Computed values

Crystal & Symmetry & System & Functional & Calculated band gap [eV] & observed \\
\hline
Si6GeCSn4 & C2 & +2.4% biaxial strain in the (001) plane, other dimensions held & OFR2 & 0.00 & - \\
YGe & P2_1/m, monoclinic & - & hybrid DFT (HSE06) & 0.00 & YGe (Cmcm): band gap = 0 eV (metallic, no gap) \\
K4NiP2S8 & P-1, triclinic & - & DFT (r2SCAN) & 1.55 & - \\
Zr3NiN & Cmcm, orthorhombic & - & AM05 & 0.00 & - \\
BeHg3TeS3 & R3m, rhombohedral & uniaxial ε_[1-100] = -2.4%, ε_⊥ = 0 & DD-r²SCANH & 1.29 & - \\
YPdP & F-43m, cubic & - & r²SCANh & 1.08 & - \\
HfO2 & Pca21 & at 2.5 GPa & hybrid DFT (HSE06) & 6.08 & HfO2 (phase not stated) at ambient pressure: band gap = 5.6 eV \\
Cs2AsOF5 & I4mm, tetragonal & - & optB88-vdW & 3.40 & - \\
Rh3Sb & P6_3/mmc, hexagonal & - & hybrid DFT (HSE06) & 0.00 & - \\
Li3NbO4 & I4/mmm, tetragonal & - & DSH & 3.44 & - \\
MgCd2O3 & P-3m1 & - & PBEsol+D3(BJ) & 0.61 & - \\
Cu2CdSiSe4 & Pmn2_1, orthorhombic & - & BLYP & 0.43 & - \\